{"formula": "amorphous InGaZnO4", "case": "reaction In-O + H2S → In-SH + H-O of one molecule with one In-O bond, at one 2.09 Å bond picked for a low transition state, with the attacked In bonded to 5 O, and the leaving O to 1 Zn and 2 In at angles of 93° and 132° to the bond", "xc": "r²SCAN+rVV10", "remark": "this method missed its lab check on reaction energies; a learned potential made the glass; other bonds change too; the search is unsure in glasses with a metal; the molecule falls apart with next to no barrier; includes a lasting rearrangement of the glass", "free energy of reaction (each gas at 1 bar, 25 °C) [eV]": 0.59, "free energy of reaction (each gas at 1 bar, 400 °C) [eV]": 1.26, "free energy of reaction (each gas at 1 bar, 900 °C) [eV]": 2.11}
{"formula": "a-Nb2O5", "case": "reaction Nb-O + H2 → Nb-H + H-O of one molecule with one Nb-O bond, at one 3.99 Å bond picked for a low transition state, with the attacked Nb bonded to 6 O, and the leaving O to 2 Nb at angles of 55° and 167° to the bond", "xc": "r²SCAN+rVV10", "remark": "this method missed its lab check on reaction energies; a learned potential made the glass; other bonds change too; the search is unsure in glasses with a metal; reducing the cations instead may be far more favourable; the attacked bond doesn't fully break; counted from a lower form of the glass", "free energy of reaction (each gas at 1 bar, 25 °C) [eV]": 0.79, "free energy of reaction (each gas at 1 bar, 400 °C) [eV]": 1.27, "free energy of reaction (each gas at 1 bar, 900 °C) [eV]": 1.90}
{"formula": "amorphous Si-O-C network in which 9% of the atoms are C and none are H (model stoichiometry Si42C10O64)", "case": "reaction Si-O + H2S → Si-SH + H-O of one molecule with one Si-O bond, at one 1.68 Å bond picked for a low transition state, with the attacked Si bonded to 3 O and 1 C, and the leaving O to 2 Si at an angle of 125° to the bond", "xc": "r²SCAN+rVV10", "remark": "this method missed its lab check on reaction energies; the glass is a bond-switching model", "free energy of reaction (each gas at 1 bar, 25 °C) [eV]": -0.15, "free energy of reaction (each gas at 1 bar, 400 °C) [eV]": 0.46, "free energy of reaction (each gas at 1 bar, 900 °C) [eV]": 1.22}
{"formula": "a-HfSiO4", "case": "reaction Si-O + CH3OH → Si-OCH3 + H-O of one molecule with one Si-O bond, at one 1.6 Å bond picked for a low transition state, with the attacked Si bonded to 4 O, and the leaving O to 1 Si and 1 Hf at an angle of 151° to the bond", "xc": "r²SCAN+rVV10", "remark": "this method missed its lab check on reaction energies; a learned potential made the glass; other bonds change too; the search is unsure in glasses with a metal; the attacked bond doesn't fully break", "free energy of reaction (each gas at 1 bar, 25 °C) [eV]": 0.23, "free energy of reaction (each gas at 1 bar, 400 °C) [eV]": 0.97, "free energy of reaction (each gas at 1 bar, 900 °C) [eV]": 1.91}
{"formula": "hydrogenated amorphous silicon, with 10% H (modelled as H12Si108)", "case": "reaction Si-H + NH3 → Si-NH2 + H2 of one molecule with one Si-H bond, at one 1.5 Å bond picked as typical, with the attacked Si bonded to H at 1.50, Si at 2.30, Si at 2.32 and Si at 2.32 Å, and the leaving H to 1 Si", "xc": "r²SCAN+rVV10", "remark": "this method missed its lab check on reaction energies; a learned potential made the glass; some cells of the glass have a lower form", "free energy of reaction (each gas at 1 bar, with the by-product removed to the gas, 25 °C) [eV]": -0.32, "free energy of reaction (each gas at 1 bar, with the by-product removed to the gas, 400 °C) [eV]": -0.23, "free energy of reaction (each gas at 1 bar, with the by-product removed to the gas, 900 °C) [eV]": -0.16}
{"formula": "a-Zn2SiO4", "case": "reaction Si-O + NH3 → Si-NH2 + H-O of one molecule with one Si-O bond, at one 1.6 Å bond picked for a low transition state, with the attacked Si bonded to 4 O, and the leaving O to 1 Si and 1 Zn at an angle of 109° to the bond", "xc": "r²SCAN+rVV10", "remark": "this method missed its lab check on reaction energies; a learned potential made the glass; other bonds change too; the search is unsure in glasses with a metal; includes a lasting rearrangement of the glass", "free energy of reaction (each gas at 1 bar, 25 °C) [eV]": 0.23, "free energy of reaction (each gas at 1 bar, 400 °C) [eV]": 0.89, "free energy of reaction (each gas at 1 bar, 900 °C) [eV]": 1.71}
{"formula": "hydrogenated amorphous SiCN with 21 atomic percent hydrogen (simulated as Si46N32C26H28)", "case": "reaction Si-C + HCl → Si-Cl + H-C of one molecule with one Si-C bond, at one 1.92 Å bond picked as typical, with the attacked Si bonded to 1 H, 1 N and 2 C, and the leaving C to 4 Si at angles of 97°, 111° and 119° to the bond", "xc": "r²SCAN+rVV10", "remark": "this method missed its lab check on reaction energies; the glass is a bond-switching model; this glass's gap and easiest reactions may be those of defects; the molecule splits at another bond first", "free energy of reaction (each gas at 1 bar, 25 °C) [eV]": 0.80, "free energy of reaction (each gas at 1 bar, 400 °C) [eV]": 1.41, "free energy of reaction (each gas at 1 bar, 900 °C) [eV]": 2.20}
{"formula": "amorphous LaAlO3", "case": "reaction Al-O + HCl → Al-Cl + H-O of one molecule with one Al-O bond, at one 1.76 Å bond picked as typical, with the attacked Al bonded to 4 O, and the leaving O to 2 Al and 1 La at angles of 120° and 134° to the bond", "xc": "r²SCAN+rVV10", "remark": "this method missed its lab check on reaction energies; a learned potential made the glass; other bonds change too; the search is unsure in glasses with a metal; the molecule falls apart with no barrier; the attacked bond doesn't fully break", "free energy of reaction (each gas at 1 bar, 25 °C) [eV]": 1.38, "free energy of reaction (each gas at 1 bar, 400 °C) [eV]": 2.00, "free energy of reaction (each gas at 1 bar, 900 °C) [eV]": 2.81}
{"formula": "a-MgSiO3", "case": "reaction Mg-O + HCl → Mg-Cl + H-O of one molecule with one Mg-O bond, at one 1.92 Å bond picked as typical, with the attacked Mg bonded to 6 O, and the leaving O to 1 Si and 2 Mg at angles of 127° and 128° to the bond", "xc": "r²SCAN+rVV10", "remark": "this method missed its lab check on reaction energies; a learned potential made the glass; other bonds change too; the search is unsure in glasses with a metal; the molecule falls apart with no barrier; includes a lasting rearrangement of the glass", "free energy of reaction (each gas at 1 bar, 25 °C) [eV]": 0.55, "free energy of reaction (each gas at 1 bar, 400 °C) [eV]": 1.13, "free energy of reaction (each gas at 1 bar, 900 °C) [eV]": 1.89}
{"formula": "a-SrTiO3", "case": "reaction Ti-O + NH3 → Ti-NH2 + H-O of one molecule with one Ti-O bond, at one 1.83 Å bond picked as typical, with the attacked Ti bonded to 5 O, and the leaving O to 2 Ti and 2 Sr at angles of 90°, 94° and 129° to the bond", "xc": "r²SCAN+rVV10", "remark": "this method missed its lab check on reaction energies; a learned potential made the glass; other bonds change too; the search is unsure in glasses with a metal; the attacked bond doesn't fully break", "free energy of reaction (each gas at 1 bar, 25 °C) [eV]": 1.56, "free energy of reaction (each gas at 1 bar, 400 °C) [eV]": 2.21, "free energy of reaction (each gas at 1 bar, 900 °C) [eV]": 3.02}
{"formula": "a-HfAl2O5", "case": "reaction Hf-O + NH3 → Hf-NH2 + H-O of one molecule with one Hf-O bond, at one 2.07 Å bond picked as typical, with the attacked Hf bonded to 7 O, and the leaving O to 1 Al and 2 Hf at angles of 109° and 114° to the bond", "xc": "r²SCAN+rVV10", "remark": "this method missed its lab check on reaction energies; a learned potential made the glass; other bonds change too; the search is unsure in glasses with a metal; the molecule splits at another bond first; the attacked bond doesn't fully break", "free energy of reaction (each gas at 1 bar, 25 °C) [eV]": 2.41, "free energy of reaction (each gas at 1 bar, 400 °C) [eV]": 3.08, "free energy of reaction (each gas at 1 bar, 900 °C) [eV]": 3.95}